* monoclinic InSe (space group C2/m): PET-OMAD-S+D3(BJ) (machine-learned potential) lowest optical phonon at the zone centre (negative if imaginary) 43.00 cm⁻¹
* hafnium germanate (HfGeO4) (space group #115): SevenNet-l3i5 (machine-learned potential) lowest optical phonon at the zone centre (negative if imaginary) -79.70 cm⁻¹
* wurtzite MgTe (space group P63mc), +2.4% biaxial strain in the (0001) plane: DFT (PBEsol) lowest optical phonon at the zone centre (negative if imaginary) 38.74 cm⁻¹, mean electronic relative permittivity 5.593, long-wavelength refractive index (mean over directions) 2.365, birefringence (extraordinary less ordinary index) 0.027
* FeCoNiPb (space group #216): PET-OMat-S (machine-learned potential) lowest optical phonon at the zone centre (negative if imaginary) 105.9 cm⁻¹
* ZrNbSi2 (space group Immm): DFT (PBEsol) lowest optical phonon at the zone centre (negative if imaginary) 79.71 cm⁻¹
* AuCuSb (space group #129): PET-OMat-S (machine-learned potential) lowest optical phonon at the zone centre (negative if imaginary) 42.87 cm⁻¹
* LiF (space group Fm-3m), +0.5% biaxial strain in the (001) plane: DFT (PBE) lowest optical phonon at the zone centre (negative if imaginary) 257.2 cm⁻¹, mean electronic relative permittivity 2.043, long-wavelength refractive index (mean over directions) 1.429, birefringence (extraordinary less ordinary index) 0.000; vs lab value: unstrained LiF (Fm-3m): electronic permittivity = 1.9 (from n squared); unstrained LiF (cubic, Fm-3m): refractive index = 1.3915 (at 589 nm, 298 K)
* germanium monophosphide (GeP), 2D sheet: PET-OMAD-S (machine-learned potential) lowest optical phonon at the zone centre (negative if imaginary) 59.12 cm⁻¹
* CoCu3 (space group #225): PET-OMat-S (machine-learned potential) lowest optical phonon at the zone centre (negative if imaginary) 180.5 cm⁻¹
* RhAgCd2 (space group Fm-3m), on the lattice of AuAgCd2: DFT (LDA) lowest optical phonon at the zone centre (negative if imaginary) 104.9 cm⁻¹
* LiAgCl2 (space group R-3m), +1.6% uniaxial strain along [1-100], other dimensions held: DFT (PBEsol) lowest optical phonon at the zone centre (negative if imaginary) 74.80 cm⁻¹
* Fe4Ni3 (space group #71): MEAM (force field) lowest optical phonon at the zone centre (negative if imaginary) -37.22 cm⁻¹
* Mg2ZnO3 (space group #47), external pressure of 6 GPa: DFT (PBEsol) lowest optical phonon at the zone centre (negative if imaginary) 131.4 cm⁻¹, mean electronic relative permittivity 3.768, long-wavelength refractive index (mean over directions) 1.941
* cubic caesium lead bromide, uniaxial strain ∥ [110]: -1.5%: PET-OMAD-S (machine-learned potential) lowest optical phonon at the zone centre (negative if imaginary) -25.66 cm⁻¹
* D022 Pd3Ta: DFT (PBE) lowest optical phonon at the zone centre (negative if imaginary) 119.2 cm⁻¹
* LuY2N3 (space group #71): MACE-MPA-0 (machine-learned potential) lowest optical phonon at the zone centre (negative if imaginary) 125.1 cm⁻¹
* ThFeSe3 (space group #63): SevenNet-l3i5 (machine-learned potential) lowest optical phonon at the zone centre (negative if imaginary) 43.93 cm⁻¹
* NaLiMn3O6 (space group #5): CHGNet 0.3.0 (machine-learned potential) lowest optical phonon at the zone centre (negative if imaginary) 66.42 cm⁻¹
* ScTeCl, 2D sheet, uniaxial strain ε_yy = +3.6%, y in-plane and ⊥ shortest lattice vector: DFT (r2SCAN) lowest optical phonon at the zone centre (negative if imaginary) 30.02 cm⁻¹
* wurtzite CdSe (space group P63mc): DFT (PBE) lowest optical phonon at the zone centre (negative if imaginary) 30.69 cm⁻¹
* NaYSi2O6 (space group P4/mmm): SevenNet-l3i5 (machine-learned potential) lowest optical phonon at the zone centre (negative if imaginary) 149.3 cm⁻¹
* MgLaYO4 (space group #107): MACE-MPA-0 (machine-learned potential) lowest optical phonon at the zone centre (negative if imaginary) -98.85 cm⁻¹
* HfSnO4 (space group #65), uniaxial strain ∥ [100]: +1.2%: DFT (PBEsol) lowest optical phonon at the zone centre (negative if imaginary) 117.8 cm⁻¹
* CsZn2Al2 (space group #139): DFT (LDA) lowest optical phonon at the zone centre (negative if imaginary) -30.67 cm⁻¹
* Cr2HfCN2 (space group #156): SevenNet-l3i5 (machine-learned potential) lowest optical phonon at the zone centre (negative if imaginary) -175.7 cm⁻¹
* SrCa2F6 (space group #164): DFT (PBE) lowest optical phonon at the zone centre (negative if imaginary) 96.33 cm⁻¹
* WVO4 (space group Cmmm): PET-OMat-S (machine-learned potential) (remark: doubtful: it relaxed to a cell whose proportions differ from the given one's by over 8%) lowest optical phonon at the zone centre (negative if imaginary) 152.9 cm⁻¹
* barium metasilicate (BaSiO3) (space group #38): DFT (PBEsol) lowest optical phonon at the zone centre (negative if imaginary) 124.4 cm⁻¹, mean electronic relative permittivity 3.819, long-wavelength refractive index (mean over directions) 1.954; vs lab value: BaSiO3 (P212121): refractive index = 1.67
* MgSc2ZrO6 (space group #14): MACE-MPA-0 (machine-learned potential) lowest optical phonon at the zone centre (negative if imaginary) -68.65 cm⁻¹
* silver tetrachloroaluminate (AgAlCl4) (space group #112): PET-OMat-S (machine-learned potential) lowest optical phonon at the zone centre (negative if imaginary) 24.93 cm⁻¹
* CdPb2Te3 (space group #5): PET-OMat-S (machine-learned potential) lowest optical phonon at the zone centre (negative if imaginary) 29.54 cm⁻¹
* HgZnS2 (space group #156): PBE+D3(BJ) lowest optical phonon at the zone centre (negative if imaginary) 35.95 cm⁻¹